Computed values

Compound & Space group & Theory & Remark & Result \\
\hline
tetragonal Zr2PbCaO6 & P4mm & HSE06@PBE & - & calculated smallest direct gap 4.925 eV \\
AgNbO3 & Pm-3m & LAK & without LO-TO splitting & highest Γ-point phonon frequency 474 1/cm \\
R-Nb2O5 & - & PBE+U & - & hole conductivity effective mass (directional harmonic mean) 1.942 m_e \\
orthorhombic W2Ti2C3N & Fmm2 & DFT (PBE) & - & total magnetic moment per atom 0.07 μ_B/atom \\